K2CuIrH6 (P-3m1) by MACE-MPA-0 (machine-learned potential) => compression modulus 26 GPa
Cu$_{4}$GaTe$_{5}$ (R3m) by PET-OMAD-S (machine-learned potential) => compression modulus 57 GPa
Cu$_{2}$Al$_{2}$S$_{3}$Te (C2) by DFT (r2SCAN) => compression modulus 77 GPa
HgZn$_{4}$S$_{4}$Se (Imm2) by DFT (PBEsol) => compression modulus 72 GPa
TaNbPt$_{2}$Si$_{2}$ (Pmn2$_{1}$) by PET-OMat-S (machine-learned potential) => compression modulus 216 GPa
CdHgSSe (Pmn21) by DFT (PBEsol) => compression modulus 55 GPa
Ba$_{5}$S$_{4}$Te (I4/m) by PET-OMAD-S (machine-learned potential) => compression modulus 41 GPa
cadmium metastannate (R3c) by DFT (PBEsol) => compression modulus 164 GPa [expt.: CdSnO3 (phase not stated): bulk modulus = 185 GPa]
HfSn$_{2}$PtSe$_{8}$ (Cm) by PET-OMAD-S+D3(BJ) (machine-learned potential) => compression modulus 44 GPa
NaZnCdInS4 (Cm) by MACE-MPA-0 (machine-learned potential) => compression modulus 42 GPa
Mn$_{2}$FeCo$_{7}$ (P1) by MEAM (force field) => compression modulus 194 GPa
Hf$_{3}$ZrO (Pm-3m) by HSE12 => compression modulus 142 GPa